Compound, Case, Theory, Remark, "Ir 4f7/2 BE (vs. EF, one-point calibration to experiment) [eV]", Ir 4f7/2 relative binding energy (substrate line set to zero) [eV]
"p(2×2)-O/Ir(111) (0.25 ML, fcc hollow)", "surface Ir atom (bonded to 9 Ir, and to C of the adsorbate; 1.2 Å below the adsorbate-free surface's top heavy atom) beside intact adsorbed CpH, at a coverage of 0.98/nm²", PBEsol ΔSCF on r2SCAN+rVV10 geometries, "its lab check passed, but had no case like this; a bond of the surface opens", 60.60, -0.21